Calculated properties

Q: What does r2SCAN give for NiCu6Sn (Pmma)?
A: The density ρ is 8.87 g/cm3, the formation energy with respect to competing phases is 61 meV atom⁻¹, the cohesive energy E_c is 3.90 eV atom⁻¹ and the density of states at the Fermi energy is 0.34 per eV per atom.

Q: What does r²SCAN+rVV10 give for BiCuTiO4 (Aem2)?
A: The density ρ is 7.17 g/cm3, the formation energy with respect to competing phases is 39 meV atom⁻¹ and the cohesive energy E_c is 5.32 eV atom⁻¹.

Task: estimate the r²SCAN+rVV10 result for KPbP (P3m1) (spin polarization neglected).
Answer: density ρ 4.98 g/cm3 and cohesive energy E_c 2.91 eV atom⁻¹

Task: estimate the r2SCAN result for Zr2Nb4Fe7 (R-3m).
Answer: density ρ 7.98 g/cm3, formation energy with respect to competing phases 19 meV atom⁻¹, cohesive energy E_c 5.45 eV atom⁻¹ and density of states at the Fermi energy 0.60 per eV per atom

Q: What does r2SCAN give for BaGa5Si3 (C2/m)?
A: The density ρ is 4.84 g/cm3, the formation energy with respect to competing phases is 49 meV atom⁻¹, the cohesive energy E_c is 3.59 eV atom⁻¹ and the density of states at the Fermi energy is 0.18 per eV per atom.

Q: What does r2SCAN give for Li2Ba2Mn6P4OSe2 (I4/mmm)?
A: The density ρ is 4.60 g/cm3, the formation energy with respect to competing phases is 98 meV atom⁻¹ and the cohesive energy E_c is 4.01 eV atom⁻¹.

Task: estimate the r²SCAN+rVV10 result for YAlAs2 (P3m1).
Answer: density ρ 4.67 g/cm3, formation energy with respect to competing phases 26 meV atom⁻¹, cohesive energy E_c 4.75 eV atom⁻¹ and density of states at the Fermi energy 0.08 per eV per atom

Q: What does r²SCAN+rVV10 give for Th5CdAs4 (I4/m)?
A: The density ρ is 9.43 g/cm3, the formation energy with respect to competing phases is 86 meV atom⁻¹, the cohesive energy E_c is 5.76 eV atom⁻¹ and the density of states at the Fermi energy is 0.51 per eV per atom.